* tetragonal SrTiO3 (I4/mcm, tetragonal), Al–vacancy defect pair (Al_Ti–V_O), charge +2, spin 1/2, on the O site with 4 Sr and 2 Ti at a mean 2.49 Å, about C1 symmetry, nucleus: Sr with 11 O at 2.63 to 2.88 Å, 2.78 Å from the atom with the most spin, mean of 2 alike: HSE06 (remark: some of the distortion may be the host's own; the isotropic part lacks core polarization) strontium-87 hyperfine tensor eigenvalue closest to zero 0.28 MHz, ⁸⁷Sr A-tensor principal component (second largest in magnitude) 1.29 MHz, ⁸⁷Sr A-tensor principal value A_3 (ordered by increasing magnitude) 1.33 MHz